Computed values

At the PBE level, a 2D sheet of GeSe shows an IP of 4.5 eV.
According to PBE+U, trigonal YCuV3O8 (P3m1) has an E_f of -2.5 eV/atom.
According to PBEsol, cubic ErCuSn (F-43m) (using the ErAuSn cell parameters) has a D(E) averaged from about 0.2 eV below to about 0.2 eV above EF of 2.785 states/eV per atom, a ⟨vF⟩ of 0.729 10⁵ m/s, a degree of spin polarisation around EF of -89.36 % and a largest single-site spin moment (m_max) of 2.538 μ_B.
At the PBE+D3(BJ) level, orthorhombic ordered MgS0.25Se0.5Te0.25 (Amm2) shows a mh* (harmonic average over directions) of 0.474 m0.
According to rev-vdW-DF2, MoVP2I2 (P-6m2) has a D(E) averaged from about 0.2 eV below to about 0.2 eV above EF of 0.893 states/eV per atom, a degree of spin polarisation around EF of 55.97 % and a largest single-site spin moment (m_max) of 1.486 μ_B.
At the PBE level, tetragonal Ba2ZrSnO6 (P4/mmm) shows an electron effective mass of 0.30 m0.
At the LDA level, rhombohedral ScAl5N6 (R3) (+3% (11-20) biaxial strain) shows a mh* (harmonic average over directions) of 2.071 m0 and an average in-plane stress (tensile positive) of 9.078 GPa.
According to r²SCAN, monoclinic ordered Sn0.5Ge0.5S0.25Se0.75 (Pm) (remark: doubtful: it includes the strain energy of another functional's geometry) has an E_f of -0.3 eV/atom.
According to PBE, a 2D sheet of ordered PtSe0.25S1.75 (+0.5% in-plane biaxial strain) (remark: doubtful) has an IP of 6.3 eV.
At the WC level, cubic Co (Fm-3m) (remark: doubtful) shows a D(E) averaged from about 0.4 eV below to about 0.4 eV above EF of 2.261 states/eV per atom.
At the r²SCAN level, rhombohedral ordered Hf0.8Zr0.2N (R-3m) (+3% (010) biaxial strain, out-of-plane dimension fixed) shows a D(E) averaged from about 0.2 eV below to about 0.2 eV above EF of 0.314 states/eV per atom.
According to PBE+D3(BJ), Bi4Te2Se (R-3m) (+1.6% uniaxial strain along [1-100]) has a strain energy of 1.281 meV atom⁻¹ and a uniaxial stress (+ tensile, − compressive) of 0.788 GPa.
According to rev-vdW-DF2, hexagonal SnSi2 (P6/mmm) has a D(E) averaged from about 0.2 eV below to about 0.2 eV above EF of 0.565 states/eV per atom and a ⟨vF⟩ of 10.79 10⁵ m/s.
At the SevenNet-l3i5 (machine-learned potential) level, orthorhombic ZrCdH3 (Cmcm) shows a mean atomic volume of 12 A^3/atom.
As measured, unstrained Ni3Mn (Cu3Au(L1_2) type, ordered, Pm-3m) has a saturation moment per atom of 1.1 μB (extrapolated to 0 K, highest reported value). At the PBE level, L12 Ni3Mn (Pm-3m) (+1% (111) biaxial strain, out-of-plane dimension fixed) shows a net magnetic moment μ of 1.2 μB/atom.
At the PBE level, tetragonal ordered Hf0.5Ti0.5O2 (P-4m2) (remark: without LO-TO splitting) shows a top zone-centre optical mode of 683 1/cm.
According to PBEsol, In2GaAlN4 (P3m1) (+2.4% uniaxial strain along [0001], other dimensions held) has an average nearest-neighbor distance of 2.008 Å, a d_min(N–first shell) of 1.911 Å and a maximum first-shell bond length around nitrogen of 2.219 Å.
At the LDA+SOC level, trigonal Pt3SSe5 (P3m1) (+1.5% (0001) biaxial strain) shows a D(E) averaged from about 0.2 eV below to about 0.2 eV above EF of 0.233 states/eV per atom.
At the PBE level, a 2D sheet of SnBiGaSe4 (remark: doubtful) shows an IP of 5.4 eV.
According to MACE-MPA-0 (machine-learned potential), monoclinic TlBiTeSe (C2/m) (remark: without LO-TO splitting) has a top zone-centre optical mode of 137 1/cm.
At the PBEsol level, PtNi2GeSi2 (Pmm2) (at 16 GPa) shows a mean atomic volume of 12 A^3/atom.
According to rSCAN, orthorhombic Ca3Y3Sn2 (Pmmm) has a D(E) averaged from about 0.2 eV below to about 0.2 eV above EF of 0.925 states/eV per atom.
At the PBE level, hexagonal VMnFe4 (P-6m2) (using the NbMnFe4 cell parameters) (remark: doubtful) shows a D(E) averaged from about 0.4 eV below to about 0.4 eV above EF of 1.184 states/eV per atom, a degree of spin polarisation around EF of -5.54 % and a largest single-site spin moment (m_max) of 3.363 μ_B.
According to GFN1-xTB (tight binding), wurtzite GaN (P63mc) (+1% biaxial strain in the (0001) plane) has a strain energy of 1.717 meV atom⁻¹ and an average in-plane stress (tensile positive) of 2.094 GPa.